Formula & Space group & Theory & a-axis lattice constant [angstrom] & c lattice constant [angstrom] & Crystallographic density D_x [g/cm³] & Mean nearest-neighbour distance [angstrom] & Shortest interatomic contact [angstrom] & measured \\
\hline
rhombohedral lithium iron germanide LiFe6Ge4 & #166 & DFT-PBEsol & 4.958 & 19.15 & 7.728 & 2.423 & 2.408 & a = 5.045, c = 19.66 Å (rhombohedral, hexagonal axes); LiFe6Ge4 (monoclinic, C2/m): density 7.1 g/cm³ (directly measured, not X-ray density) \\
rhombohedral NPTi2 & #166 & DFT-PBE & 3.178 & 16.98 & 4.720 & 2.234 & 2.137 & - \\